[r²SCAN+rVV10] Mo₃WS₈ [Pmm2, No. 25]: hole mass (harmonic mean over directions) = 0.722 m_e
[PBEsol] VTaO₄ [I4₁md, No. 109], in the TaNbO₄ lattice: mean distance to the nearest neighbour = 1.994 Å, mean distance from the V site to its 6 nearest neighbours = 2.041 Å
[r²SCAN+D3(BJ)] Al₄TeSe₂S [P3m1, No. 156], in the Ga₄TeSe₂S lattice: bulk modulus = 36 GPa
[BLYP] VSn₂Se₆, sheet: net moment = 0.10 μB/atom
[PBEsol] rock-salt LaAs [Fm-3m]: bulk modulus = 71 GPa; vs experiment: bulk modulus 92 GPa
[PBE] In₂Ni₅V₄Tm [P4/mbm, No. 127]: lattice constant a = 8.740 Å, lattice constant c = 4.648 Å
[CHGNet 0.3.0 (machine-learned potential)] La2FeBiO6 [R-3] (remark: not the ground state; without LO-TO splitting): top optical phonon = 485 cm-1
[HSE06] tetragonal perovskite VPbO₃: largest spin moment on one atom = 1.010 μB
[mBJ] Zn₅Mg₂O₇ [R3m, No. 160], under 16 GPa pressure: calculated smallest direct gap = 2.830 eV
[HSE06] CuAu-ordered Ga₂SbAs [P-4m2, No. 115]: calculated band gap = 0.44 eV; vs experiment: GaAs0.5Sb0.5 (alloy, F-43m): band gap 0.81 eV
[r2SCAN] GaB2As3 [P3m1], on the lattice of AlB2As3: elastic constant C33 = 263.4 GPa, elastic constant C44 = 74.00 GPa, Poisson's ratio (Hill average) = 0.180, longitudinal speed of sound in a polycrystal = 6.406 km/s, transverse speed of sound in a polycrystal = 4.001 km/s, elastic Debye temperature = 514.0 K
[PBE] Ca₂PF [P-3m1, No. 164] (remark: doubtful): hole mass (harmonic mean over directions) = 0.534 m_e
[r2SCAN] Mo₂WGeSi₅ [Cm, No. 8]: shortest distance from Ge to its first shell of neighbours = 2.621 Å, longest distance from Ge to its first shell of neighbours = 2.664 Å
[PBE] Al2SnO5 [Pnma]: calculated band gap = 2.62 eV
[HSE06] GaSb: calculated smallest direct gap = 0.595 eV; vs experiment: band gap 0.67 eV (direct)
[HSE06] SnGeBi₄Te₈, sheet, uniaxial Δa/a0 = +1%, with a the shortest lattice vector: calculated band gap = 0.97 eV